Computed values

Formula & Space group & System & Theory & Result \\
\hline
Mn₂CoPd₆ & Fmmm & - & PBEsol+DMFT & largest long-lived d-shell local moment in the paramagnetic state 3.976 μB; maximum equal-time d-shell moment 4.068 μB \\
PdAl2F5 & P4/mmm & - & PBEsol+DMFT & largest long-lived d-shell local moment in the paramagnetic state 1.673 μB; maximum equal-time d-shell moment 1.751 μB \\
MnCo₂Al₃ & I4/mmm & - & PBEsol+DMFT & largest long-lived d-shell local moment in the paramagnetic state 1.903 μB; maximum equal-time d-shell moment 2.515 μB; quasiparticle mass renormalisation 2.977 \\
WMn₂B₄ & Immm & +3% biaxial strain in the (010) plane & PBEsol+DMFT & largest long-lived d-shell local moment in the paramagnetic state 1.423 μB; maximum equal-time d-shell moment 2.300 μB \\
CrPtNi₆ & P4/mmm & - & PBEsol+DMFT & largest long-lived d-shell local moment in the paramagnetic state 1.820 μB; maximum equal-time d-shell moment 2.691 μB; quasiparticle mass renormalisation 2.194 \\
FeCo₂Pt₅Ni₂ & P2/m & - & PBEsol+DMFT & largest long-lived d-shell local moment in the paramagnetic state 2.641 μB; maximum equal-time d-shell moment 2.857 μB \\
LuCo & Pm3̄m & - & PBEsol+DMFT & largest long-lived d-shell local moment in the paramagnetic state 0.297 μB; maximum equal-time d-shell moment 1.422 μB; quasiparticle mass renormalisation 1.635 \\
Zr2Ti2Fe2As3 & Amm2 & - & PBEsol+DMFT & largest long-lived d-shell local moment in the paramagnetic state 0.566 μB; maximum equal-time d-shell moment 1.851 μB; quasiparticle mass renormalisation 1.457 \\
CsRbNbCl₄Br₂ & I4̄m2 & +3% uniaxial strain along [001], other dimensions held & PBEsol+DMFT & largest long-lived d-shell local moment in the paramagnetic state 0.925 μB; maximum equal-time d-shell moment 1.610 μB \\
Zr2CrMnCo2 & Cmcm & +3% biaxial strain in the (100) plane & PBEsol+DMFT & largest long-lived d-shell local moment in the paramagnetic state 1.307 μB; maximum equal-time d-shell moment 2.397 μB; quasiparticle mass renormalisation 1.827 \\
Zr3Nb2Se10 & C2/m & - & PBEsol+DMFT & largest long-lived d-shell local moment in the paramagnetic state 0.228 μB; maximum equal-time d-shell moment 1.713 μB; quasiparticle mass renormalisation 1.129 \\
TiGeO4 & I-4 & - & PBEsol+DMFT & largest long-lived d-shell local moment in the paramagnetic state 0.000 μB; maximum equal-time d-shell moment 1.207 μB \\